Computed values

Q: What does DFT (r2SCAN) give for MgZrPd [P-62m, no. 189]?
A: The CIELAB lightness is 82, the CIELAB a* (+ red, − green) is 3, the colour coordinate b* is 7 and the C* (CIELAB color) is 8.

Task: estimate the DFT (r2SCAN) result for LaCdTl [P6_3/mmc, no. 194].
Answer: CIELAB lightness 79, CIELAB a* (+ red, − green) -3, colour coordinate b* 9 and C* (CIELAB color) 9

Task: estimate the DFT (r2SCAN) result for Pt2HfGa [P6_3/mmc, no. 194].
Answer: CIELAB lightness 67, CIELAB a* (+ red, − green) 7, colour coordinate b* -3 and C* (CIELAB color) 7

Q: What does DFT (r2SCAN) give for Sc2HfZnN [P4/mmm]?
A: The CIELAB lightness is 76, the CIELAB a* (+ red, − green) is -6, the colour coordinate b* is -4 and the C* (CIELAB color) is 7.

Q: What does DFT (r2SCAN) give for Ba2PdCu3Ge4 [P-4m2]?
A: The CIELAB lightness is 78, the CIELAB a* (+ red, − green) is 4, the colour coordinate b* is 22 and the C* (CIELAB color) is 23.

Q: What does DFT (r2SCAN) give for Ti2Si3 [Fmmm, no. 69]?
A: The CIELAB lightness is 75, the CIELAB a* (+ red, − green) is 1, the colour coordinate b* is 3 and the C* (CIELAB color) is 3.

Task: estimate the DFT (r2SCAN) result for Ca6IrPt [P-31c].
Answer: CIELAB lightness 79, CIELAB a* (+ red, − green) -1, colour coordinate b* 10 and C* (CIELAB color) 10

Task: estimate the DFT (r2SCAN) result for ScTiCoNi [F-43m].
Answer: CIELAB lightness 74, CIELAB a* (+ red, − green) 3, colour coordinate b* 4 and C* (CIELAB color) 5